First-principles data

Within r2SCAN+rVV10, Te2SeO9 (space group P-3c1, No. 165) is found to have a mean atomic volume of 10.6 Å³/atom.
Within r2SCAN+rVV10, PbHg2Se2 (space group C2/m) is found to have a mean atomic volume of 28.1 Å³/atom.
Within DFT-r2SCAN, Zn3TiO5 (space group Pmma, No. 51) is found to have a mean atomic volume of 11.0 Å³/atom.
Within r2SCAN+rVV10, TlBi2AsTe2 (space group P-3m1, No. 164) is found to have a mean atomic volume of 31.6 Å³/atom.